Computed values

At the r2SCAN+rVV10 level, one Ne atom in a-TiSi2O6 (at one cell's bottleneck, in a ring of 2 Ti, 4 Si and 6 O atoms, centred 1.91 Å from the nearest atom of the undisturbed glass, closest contact Ne to O 2.45 Å) (remark: not checked against measurements; a learned potential made the glass; counted from a lower form of the glass) shows a diffusion barrier (highest point on the lowest-barrier path through the glass, relative to the lowest-energy site) of 0.52 eV.
At the r2SCAN on r2SCAN+rVV10 geometries level, one Kr atom in amorphous LaAlO3 (at one cell's bottleneck, in a ring of 5 Al and 5 O atoms, centred 1.62 Å from the nearest atom of the undisturbed glass, closest contact Kr to O 2.56 Å) (remark: not checked against measurements; a learned potential made the glass; bonds of the glass change; a lower path may be missing; the energy may include a settling of the glass) shows a diffusion barrier (highest point on the lowest-barrier path through the glass, relative to the lowest-energy site) of 3.60 eV.
At the rev-vdW-DF2 on r2SCAN+rVV10 geometries level, one N2 molecule in amorphous Nb2O5 (remark: not checked against measurements; a learned potential made the glass; in some cells a lower path may be missing, or the energy may include a settling of the glass) shows a migration barrier from the lowest-energy site to the highest saddle point on the most favorable path through the glass, median across 5 simulation cells of 2.18 eV.